Simulation summary

Compound  Symmetry  Case  Functional  a-axis lattice constant [Å]  Unit-cell edge length c [Å]  Theoretical density [g/cm^3]  ⟨dNN⟩ [Å]  Minimum distance from Si to its nearest neighbors [Å]  Longest Si–X distance (X = first-shell neighbor) [Å]
Sn4SiGe3  R3m  -0.75% uniaxial strain along [0001]  r2SCAN  4.313  42.23  5.279  2.585  2.579  2.600